{"formula": "Co native oxide surface model: wurtzite CoO(0001), 5.7 OH/nm², all bridging", "case": "reaction [C2H5O]* + Hf(NMe2)4 → NMe2* + [C2H5O]Hf(NMe2)3 (Hf(NMe2)4 = tetrakis(dimethylamido)hafnium) at a full inhibitor layer of ethanol (bound by EtOH + OH* → C2H5O* + H2O; 5.7 per nm²), 1.40 nm² supercell, gas pressure 10 Pa", "xc": "transition-state theory on optB88-vdW//r2SCAN+rVV10", "remark": "not checked against measurements; an unconfirmed saddle; other bonds change too; this method nearly closes the oxide's gap; with estimated vibrations", "log10 of the reverse rate constant in s⁻¹ (250 °C)": -5.8}